DFT results

silicon carbide (SiC) (No. 156), (0001)-plane biaxial strain: +1.5% by PBEsol -> energy relative to the unstrained cell 8.145 meV/atom, mean in-plane stress, positive in tension 8.426 GPa
Zn2CdMg3O6 (No. 156), +1% [11-20] uniaxial strain, lateral dimensions fixed by SevenNet-l3i5 (machine-learned potential) -> energy relative to the unstrained cell 0.654 meV/atom, uniaxial stress, positive in tension 1.616 GPa
iron (Fe) (No. 139), (001)-plane biaxial strain: +1% by MACE-MPA-0 (machine-learned potential) (remark: doubtful) -> energy relative to the unstrained cell 0.561 meV/atom, mean in-plane stress, positive in tension 0.766 GPa
SnPdAg2 (No. 6), (100)-plane biaxial strain: -0.5% by CHGNet 0.3.0 (machine-learned potential) (remark: doubtful: it relaxed to a cell whose proportions differ from the given one's by over 8%) -> energy relative to the unstrained cell 0.222 meV/atom, mean in-plane stress, positive in tension -0.363 GPa
CuPt-ordered GaAlAs2 (R3m), -1.5% uniaxial strain along [0001] by GFN1-xTB (tight binding) -> energy relative to the unstrained cell 1.509 meV/atom, uniaxial stress, positive in tension -1.420 GPa
Al2AsSb (No. 156), under uniaxial strain of +2% in the [1-100] direction by r²SCAN -> energy relative to the unstrained cell 3.163 meV/atom, uniaxial stress, positive in tension 1.956 GPa
Ti2SnZrPb2Sr2O12 (No. 107), (110)-plane biaxial strain: -2% by PBEsol -> energy relative to the unstrained cell 10.14 meV/atom, mean in-plane stress, positive in tension -6.338 GPa
Tl2TeCl6 (No. 225), under uniaxial strain of +2% in the [001] direction by LDA -> energy relative to the unstrained cell 0.693 meV/atom, uniaxial stress, positive in tension 0.502 GPa
beta-NaFeO2-type magnesium silicon nitride, (010)-plane biaxial strain: +0.5% by PET-OMAD-S (machine-learned potential) -> energy relative to the unstrained cell 0.436 meV/atom, mean in-plane stress, positive in tension 1.319 GPa
In2SeS, atomically thin sheet, under an in-plane biaxial strain of -1.2% by PBE -> energy relative to the unstrained cell 2.163 meV/atom, mean in-plane stress, positive in tension -0.857 N/m
ZnMgO2 (No. 31), (001)-plane biaxial strain: -0.5% by PBE+D3(BJ) -> energy relative to the unstrained cell 0.185 meV/atom, mean in-plane stress, positive in tension -0.494 GPa
AlGa3N2P2 (No. 8), under uniaxial strain of -0.8% in the [010] direction by r²SCAN -> energy relative to the unstrained cell 0.660 meV/atom, uniaxial stress, positive in tension -1.675 GPa